First-principles data

crystal; symmetry; method; remark; result
monoclinic barium molybdate; P2₁/m, monoclinic; DFT-LDA; doubtful; hole effective mass m_h* harmonically averaged over directions 2.710 m₀
monoclinic GaSc₂Y₃N₆; C2/m, monoclinic; GGA-PBEsol; -; "hole effective mass m_h* harmonically averaged over directions 0.422 m₀; Voigt–Reuss–Hill shear modulus 107.8 GPa; isotropic Young's modulus in the Voigt–Reuss–Hill (VRH) scheme 270.1 GPa; Hill-averaged Poisson ratio 0.252; polycrystalline P-wave velocity 7.612 km/s"
monoclinic ordered LuHf₀.₅Zr₀.₅NO₂; C2, monoclinic; MS1; -; hole effective mass m_h* harmonically averaged over directions 1.012 m₀
cubic TaAu₃Te₄; P4̄3m, cubic; GGA-PBEsol; -; "hole effective mass m_h* harmonically averaged over directions 0.279 m₀; Voigt–Reuss–Hill shear modulus 16.90 GPa; isotropic Young's modulus in the Voigt–Reuss–Hill (VRH) scheme 42.71 GPa; elastic stiffness c11 55.12 GPa; elastic stiffness c12 17.59 GPa"
cubic ordered AgI₀.₂₅Cl₀.₇₅; Pm3̄m, cubic; DFT-LDA; -; "hole effective mass m_h* harmonically averaged over directions 0.379 m₀; Voigt–Reuss–Hill shear modulus 11.93 GPa; isotropic Young's modulus in the Voigt–Reuss–Hill (VRH) scheme 33.72 GPa; Γ-point frequency of the computational cell's topmost phonon branch 178.0 cm⁻¹; Hill-averaged Poisson ratio 0.413; polycrystalline P-wave velocity 3.520 km/s"